First-principles data

Mo₈WNb₂ in C2/m by r2SCAN → ħω_p (intraband, unscreened) 7.02 eV, minimum Drude plasma frequency over polarization directions 6.64 eV, energy of the lowest plasmon mode 11.05 eV, plasmonic quality factor −ε_1/ε_2 at 633 nm 0.06, total solar absorptance of an opaque surface 34 %, T_vis of a 10 nm film 14 %